Compound	Space group	System	Functional	Remark	Surface energy γ [J/m2]
(310)-oriented A15 Nb3Bi surface	-	-	r²SCAN	-	1.9
Cu3GaS4	I-42m	(111) surface	r²SCAN	-	0.6
(130)-oriented Y4PbS2 surface	Cmcm	-	r²SCAN	-	0.8
(010)-oriented ordered Hf0.5Ti1.5N surface	Amm2	-	GGA-PBEsol	-	2.4
(011)-oriented HfIrCu surface	Cmcm	-	r²SCAN	-	2.2
(31-1)-oriented Sc2Zr2N3 surface	C2/m	-	r²SCAN	-	1.4
(201)-oriented Fe3Ni6Zn surface	P2_1/m	-	r²SCAN	-	2.4
(13-1)-oriented Cu2GeTe3 surface	Cc	-	r²SCAN	-	0.3
(110)-oriented Ca6Sn2O surface	Fm-3m	-	r²SCAN	-	0.7
(201)-oriented Tl3ScSe3 surface	P2_1/m	-	r²SCAN	-	0.1
(1-32)-oriented ordered AgGa0.0625Al0.9375Te0.5Se1.5 surface	P1	-	r²SCAN	-	0.4
marcasite-type OsP2	Pnnm	(101) surface	r²SCAN+rVV10	-	2.1
Ti10GeSb6	P-31m	(21-30) surface	r²SCAN	-	1.2
(0001)-oriented Ir3Al4 surface	R-3m	-	r²SCAN	-	1.7
Cu2BeSnSe4	I-4	(211) surface	r²SCAN+rVV10	may be polar	0.7
(201)-oriented ordered Sn0.5Ge0.5O2 surface	P-42_1m	-	r²SCAN+rVV10	-	1.5